Computed values

MS2 run on ordered Hg0.5Zn0.5Te (P-4m2), +3% biaxial (001) strain at constant perpendicular cell length (remark: doubtful: the gap is so narrow that the bands may be crossed or inverted) finished: calculated E_gap = 0.1 eV
r2SCAN run on CaYSb (P4/nmm), in the CaScSb lattice finished: D(E) averaged from about 0.2 eV below to about 0.2 eV above EF = 0.673 states/eV per atom, Drude plasma energy ħω_p averaged over directions = 1.578 eV, bare in-plane plasma frequency ωp,ab = 1.664 eV, direction-averaged ρλ = 52.28 10⁻¹⁶ Ω m², ρλ figure of merit for basal-plane transport = 45.43 10⁻¹⁶ Ω m²
PBEsol run on TiRh2Ge2 (I4/mmm), +3% biaxial (001) strain at constant perpendicular cell length (remark: without LO-TO splitting) finished: highest optical phonon frequency at Γ = 314 cm^-1
LDA run on WCu2In (P4/mmm) finished: volume = 14 Å3/atom